DFT results

With PBEsol on HSE06 geometries, we obtain for a nearest-neighbor C_{N}–V_{N} pair in cubic boron nitride (charge -1, spin 1/2, about Cs symmetry, nucleus: B with 4 N at 1.55 to 1.56 Å, 2.52 Å from the atom with the most spin, mean of 2 alike) an isotropic ¹¹B hyperfine coupling a of 9.81 MHz, an axial ¹¹B hyperfine coupling b (A∥ = a + 2b) of 1.12 MHz, a quadrupole coupling eQVzz/h of ¹¹B of -0.09 MHz and a net spin on the atom (in its Voronoi cell) of 0.011 electrons.